Computed values

formula  symmetry  case  theory  remark  result
polar orthorhombic (Pca21) Hf0.5Zr0.5O2 with Mg on 3.12% of the cation sites and compensating vacancies on 1.56% of the O sites  -  (001) film at -1% biaxial strain, one quasi-random Zr16Hf15MgO63 cell, single domain, axis 1 the long one and 3 along the polarization as counted from fluorite  DFT-LDA  not checked against measurements  elastic tensor component C11 423 GPa; elastic tensor component C22 400 GPa; elastic tensor component C33 408 GPa; elastic tensor component C23 146 GPa; elastic tensor component C13 142 GPa; elastic tensor component C12 187 GPa
MoC  P-6m2  vacancy-mediated Cu diffusion, substitutional on the Mo site, paired with V_Mo  optB86b-vdW on r2SCAN geometries  not checked against measurements; activation energies built on it missed their lab check  migration barrier within the (001) plane 2.84 eV; Em (3D), upper bound 3.51 eV; energy of the highest solute–vacancy exchange transition state above the lowest-energy solute–vacancy pair 1.60 eV
4-monolayer-thick MoSe2 film stacked as AbA BaB AbA BaB  -  site letters run upward through the stack, cations lowercase and anions uppercase  DFT-LDA  not checked against measurements  distance between neighboring atomic planes at the interface of layers 1 and 2 from the bottom 3.049 Å; distance between neighboring atomic planes at the interface of layers 2 and 3 from the bottom 3.055 Å; distance between neighboring atomic planes at the interface of layers 3 and 4 from the bottom 3.049 Å
F impurity in the Σ5 (001) twist GB of fcc Rh  -  substitutional at the most open Rh site, one solute per 0.72 nm²  r²SCAN  this method missed its lab check  ΔE_seg (bulk Rh substitutional reference, negative = exothermic segregation) -0.91 eV
gaseous CoHCl2  -  name: dichlorohydridocobalt  B2GP-PLYP-D3(BJ)//ωB97X-D3(BJ)  not checked against measurements; spin-contaminated  ionisation energy (vertical) 10.26 eV; adiabatic ionisation potential (AIP) for forming the rearranged cation 7.89 eV; vertical electron affinity EA_v 2.77 eV; EA_ad 3.53 eV
Mo(110) (clean surface)  -  reaction MoCp2H2 → MoH(C5H5)2* + H* (MoCp2H2 = bis(cyclopentadienyl)dihydridomolybdenum) at a full inhibitor layer of bis(dimethylamino)dimethylsilane (bound by SiMe2(NMe2)2 → SiC6H17N2* + ½ H2; 2.0 per nm²), 1.54 nm² supercell, gas pressure 10 Pa  transition-state theory on rev-vdW-DF2//r2SCAN+rVV10  not checked against measurements; from a constrained structure, not a true saddle; other bonds change too; the inhibitors move aside, over an unknown barrier; the top may be a constrained point on the way into the layer; with estimated vibrations  log10(net TOF / s⁻¹) at 150 °C, without competing reactions -14.3; log10(net TOF / s⁻¹) at 250 °C, without competing reactions -11.8; log10(net TOF / s⁻¹) at 350 °C, without competing reactions -10.0
initially bare Ru(0001), after adsorbing 15.9 Br per nm²  -  reaction Br(g) → Br(surface), 0.76 nm² cell  RPBE//r2SCAN+rVV10  r2SCAN+rVV10 missed its lab check; a rebuilt layer, which a real surface needn't reach  integral reaction energy at this coverage, averaged from zero coverage -1.72 eV
missing O atom with N added, near the boundary of amorphous SiO2 on amorphous InGaZnO4 (model 2)  -  a-InGaZnO4 side of interface 2, d = 0.5 Å  HSE  one site in one model; includes a wider rearrangement of the stack; this method missed its lab check  +2/-1 trap level above the valence band edge of amorphous InGaZnO4 1.55 eV
a-SiCN:H with 21 at.% H (modeled as Si46N32C26H28)  -  one CO2 molecule, energetically preferred site in one glass model, centered 2.15 Å from the nearest atom of the unperturbed network, closest approach O–H at 2.18 Å  r2SCAN on r2SCAN+rVV10 geometries  not checked against measurements; the glass is a bond-switching model; for the intact gas, which may also react with the glass  dissolution energy (referenced to the free gas, negative if favorable) 0.05 eV
NH3-aided reaction of Si(NH2)3-NHSiH3 (SiN cluster model) with liquid water to break the Si-N bond  -  plus 3 explicit H2O, etchant conc. 1 M, proceeding associatively  r2SCAN-D4/SMD//B3LYP-D4  this method missed its lab check; ωB97M-V's Si-N barriers are far below those from measured etch rates  Δ‡G at 25 °C (greatest increase from the reactants or any preceding local minimum) 50.4 kJ/mol; log10(k_Eyring/s⁻¹) per bond at 25 °C with 1 mol/L etchant 4.0
α-quartz SiO2  -  Sn(Si)–B(Si) pair, charge 0, spin 1/2, about C1 symmetry, nucleus: Sn with 4 O at 1.90 to 1.97 Å, part of the defect, 1.97 Å from the atom with the most spin  HSE  the isotropic part lacks core polarization  isotropic component of the tin-119 hyperfine tensor 210 MHz; anisotropic ¹¹⁹Sn hyperfine coupling constant b (A∥ = a + 2b) -9.82 MHz
SiBr4 on clean RuAl(110)  -  coverage 1.00 per nm², reacted: split into SiBr (on Ru), 2 × Br (on Al and Ru) and Br (on Ru), 3 Br-Si bonds opened  r2SCAN+rVV10  this method missed its lab check; other products may be lower  adsorption energy of the reacted state relative to the gas-phase molecule (negative if exothermic) -5.27 eV
β-Ga2O3 (C2/m) with F on 2.78% of the O sites (1.6×10²¹ cm⁻³)  -  periodic array of neutral dopants, site beside 3 Ga (1 of them tetrahedral), at the undoped r2SCAN lattice, site symmetry m, no spin-orbit coupling  LAK on r2SCAN geometries  not checked against measurements; another form is close in energy, and other methods may prefer it  EF relative to the CB edge (undoped host, equal number of excess electrons, jellium countercharge) 1.343 eV
YRuSi  Pnma  at the r2SCAN equilibrium geometry, lattice constants ordered b < a < c  LAK + Boltzmann transport with a constant mean free path  not checked against measurements  transverse orbital magnetoresistance ratio averaged over three axes for field times mean free path of 100 T nm 1.3 %; transverse orbital magnetoresistance ratio averaged over three axes for field times mean free path of 1000 T nm 41 %; orbital contribution to the longitudinal magnetoresistance at Bλ = 100 T nm, averaged over x, y and z 0.60 %; orbital contribution to the longitudinal magnetoresistance at Bλ = 1000 T nm, averaged over x, y and z 15 %
Al3Li  Pm-3m  anti-site disordering, LRO parameter 0.00, ordered = 1, random = 0  GGA-PBEsol  -  typical Li–Li nearest-neighbor distance 2.83 Å; typical nearest-neighbor distance from Li to Al 2.80 Å; typical Al–Al nearest-neighbor distance 2.81 Å
SiHF3 adsorbed on Si-terminated C49-TiSi2(021) (axes a < c < b)  -  -  RPBE//rev-vdW-DF2  the same calculation in rev-vdW-DF2 missed its lab check  adsorption energy ΔE_ads (exothermic negative) 0.06 eV; energy of formation from HF(g), SiH4(g) and H2(g) -3.46 eV
free sheet of graphene  -  one impact of a neutral 35 eV Ar atom, incident along the normal, aimed at a point 0.1 Å from the middle of the widest gap between the top atoms, on a line that passes 1.32 Å from C at the top and 1.36 Å from C at the top, slab at 0 K, at the moment of the greatest force on the projectile  RPBE on r2SCAN geometries  not checked against measurements; one trajectory, not a mean  E_pot − E_pot(slab at rest, projectile at ∞) 19.04 eV
As in place of one Nb atom 1.2 Å below the Si-terminated NbSi2(10-12) surface  -  As relaxes off the site  BEEF-vdW on rescaled rev-vdW-DF2 geometries  the same calculation in rev-vdW-DF2 missed its lab check on pure metals; metastable, as a structure with a displaced host atom lies lower  E_form(As_Nb) with respect to AsH3(g) − 3/2 H2(g) and solid Nb 1.65 eV
adsorbate-free Cu(111) surface  -  ordered monolayer of the thiol C6H5F9S (R-SH → RS* + ½ H2, R = 1H,1H,2H,2H-perfluorohexyl), 2.6 molecules/nm², 1 per cell  optB88-vdW on rev-vdW-DF2 geometries  not checked against measurements; without the metal adatoms that real thiolates bind  per-molecule reaction energy ΔEr (from the uncoated surface and gaseous reactant, ΔEr < 0 favorable) -1.65 eV
vitreous HfO2  -  reaction Hf-O + HBr → Hf-Br + H-O of one molecule with one Hf-O bond, at one 2.17 Å bond picked for a low transition state, with the attacked Hf bonded to 7 O, and the leaving O to 4 Hf at angles of 101°, 106° and 130° to the bond, in the product  r2SCAN+rVV10  a learned potential made the glass; other bonds change too; the molecule splits at another bond first; the attacked bond doesn't fully break  distance between the attacked Hf and the leaving O 2.10 Å; Hf–Br distance (attacked atom to the molecule's Br) 2.88 Å; separation between the incoming molecule's Br and the transferred H 2.54 Å; r(leaving O···transferred H) 1.00 Å
β-MoSi2  P6_222  B(i) center  HSE  a lower state may be missing; a further charge may be stable; this method missed its lab check  highest stable defect charge state 3 e
β-Si3N4(0001) (clean surface)  -  etch step CH2F2(g) → CH2F (on 1 N) + F (on 1 Si) (CH2F2 breaking its C-F bond), supercell cross-section 1.50 nm²  r2SCAN+rVV10  the surface is metastable, as it has a lower form  fluorine–carbon separation in the transition state for the bond that breaks 2.36 Å
amorphous In-Ga-Zn-O (In:Ga:Zn = 5:1:6)  -  O atom (of a hydroxyl; neighbours Ga at 2.05 Å (which has 5 O), Zn at 2.12 Å (5 O), In at 2.22 Å (5 O); H at 0.984 Å; 0.98 Å from the defect) at interstitial H (charge +1; as a hydroxyl; nearest metals Zn at 2.6 Å, Ga at 2.7 Å, Zn at 2.8 Å, Zn at 2.8 Å and In at 2.9 Å)  r2SCAN with half a core hole  such values missed their lab check; a learned potential made the glass  O K-edge XAS onset shift vs. the same atom in the defect-free structure 2.72 eV; centre-of-gravity shift of the O K-edge absorption spectrum with respect to the same atom in the defect-free cell 1.39 eV
bare W(110)  -  reaction Si(nBu)(OH)3 → C4H11O3Si* + H* (by O-H scission; Si(nBu)(OH)3 = butyltrihydroxysilane), 1.13 nm² cell  r2SCAN+rVV10  -  O–H separation at the saddle point for the bond that breaks 1.20 Å; lower bound on the magnitude of the imaginary vibrational frequency at the transition state 1238 cm-1
wurtzite-type AlN with calcium substituted on 25% and tantalum on 12.5% of the cation sites  -  zero pressure, single Al30Ca12Ta6N48 SQS realization, uniform (no nucleation or domain walls) switching through the layered hexagonal structure  r2SCAN+rVV10  not checked against measurements  switching barrier Eb 163.9 meV per formula unit; energy of the polarization-reversed state with respect to the starting state, for a fixed dopant arrangement 20.7 meV per formula unit; spontaneous polarization Ps (half the switched charge along c) 115.0 μC/cm2
amorphous-phase InGaZnO4  -  Ga atom (with a share of the trapped electrons; neighbours O at 1.88, 1.89 and 1.92 Å; nearest metal In at 2.74 Å; 1.74 Å from the defect) at an O vacancy (charge 0; the missing O was bonded to 1 In, 1 Ga and 2 Zn; nearest metals In at 1.7 Å, Ga at 1.7 Å, Zn at 2.4 Å, Zn at 2.8 Å and In at 3.6 Å)  r²SCAN  not checked against measurements; a learned potential made the glass; with the core hole its sign may differ  initial-state Ga 1s core-level binding energy shift relative to the Ga average in the defect-free film 0.15 eV; Ga 1s BE shift (initial state only, same atom, defective minus pristine) -0.05 eV
solid Ru(C16H36Si4)(CO)3 (C16H36Si4 has SMILES C[Si](C)(C)C1=C([Si](C)(C)C)C([Si](C)(C)C)=C1[Si](C)(C)C)  -  molecular solid, space group: P21/c, formula units per primitive cell: 4  r2SCAN-D4//rev-vdW-DF2  the same calculation in rev-vdW-DF2 missed its lab check on differences between like compounds  sublimation energy excluding zero-point and thermal contributions 115.4 kJ/mol; molar enthalpy of sublimation at T = 298 K, taken as the electronic sublimation energy minus 2RT 110.4 kJ/mol; change in D4 dispersion energy on sublimation (static, gas minus crystal) 85.0 kJ/mol
amorphous In-Ga-Zn-O (In:Ga:Zn = 1:2:1)  -  Ga atom (neighbours O at 1.81, 1.86 and 1.88 Å; H at 1.58 Å; nearest metal In at 3.04 Å; 1.58 Å from the defect) at an O vacancy holding one H (charge -1; as H on metal; the missing O was bonded to 1 In and 2 Ga; nearest metals Ga at 1.9 Å, In at 2.5 Å, Ga at 2.7 Å, In at 3.0 Å and In at 3.6 Å)  LAK on r2SCAN geometries  such values missed their lab check; a learned potential made the glass; metals trap two of the electrons, and in HSE06 such forms are almost never as stable as charge +1; includes a lasting rearrangement of the glass  ⁷¹Ga quadrupolar coupling constant C_Q 22.8 MHz; EFG tensor asymmetry 0.57
gaseous GeCl2Br2  -  name: dibromodichlorogermane  ωB97X-D3(BJ)  -  Ge Hirshfeld charge 0.37 e; Hirshfeld (stockholder) charge of each Cl atom -0.11 e; Hirshfeld (stockholder) charge of each Br atom -0.07 e
amorphous In-Ga oxide (In:Ga = 3:1)  -  In atom (bonded to 6 O; to 5 O without the defect; 2.84 Å from the defect) at interstitial H (charge +1; as a hydroxyl; nearest metals In at 2.7 Å, In at 2.8 Å, In at 2.8 Å, Ga at 3.0 Å and In at 3.2 Å)  r²SCAN  such values missed their lab check, which had only other elements; a learned potential made the glass; includes a lasting rearrangement of the glass  nuclear quadrupole interaction constant C_Q(¹¹⁵In) 192 MHz; EFG tensor asymmetry 0.55
CF2O* on Co(0001)  -  -  RPBE//rev-vdW-DF2  the same calculation in rev-vdW-DF2 missed its lab check  adsorption energy ΔE_ads (exothermic negative) 0.41 eV; formation energy referenced to gas-phase H2O, CH4, HF and H2 3.40 eV
SnF4 surface with (001) orientation  -  ligand transfer F* + SiCl4 → Cl* + SiFCl3, which hands Cl to a top Sn atom (originally bonded to 6 F), 1.65 nm^2 surface supercell  transition-state theory on RPBE//r2SCAN+rVV10  r2SCAN+rVV10 missed its lab check on barriers  lg(r/s⁻¹) per free surface site at 150 °C, starting from the gas at a pressure of 1 Torr -21.0; lg(r/s⁻¹) per free surface site at 250 °C, starting from the gas at a pressure of 1 Torr -16.8; lg(r/s⁻¹) per free surface site at 350 °C, starting from the gas at a pressure of 1 Torr -14.0